Simulation summary

When PtAu(10-10) [R-3m] (slab thickness = 6.6 Å) is calculated with PBE (remark: doubtful), the average DOS within approximately ±0.2 eV of the Fermi level is 0.874 states/eV per atom.
We ran PBE on a B(Si) center in disilicon dinitride oxide [Cmc2_1] (1-in-12 replacement) and found that its max. atomic spin moment ms is 0.199 μ_B.